1. LuSc2InN4 (space group P4/mmm): PET-MAD-S 1.6 (machine-learned potential) volume 12 Å³/atom
2. Ag2K2SeTe (space group P-6m2): DFT-r2SCAN volume 30 Å³/atom
3. InAgSc2 (space group Fm-3m): r2SCAN+SOC volume 21 Å³/atom
4. Ru2W3Ta2 (space group R-3m): r2SCAN+SOC volume 16 Å³/atom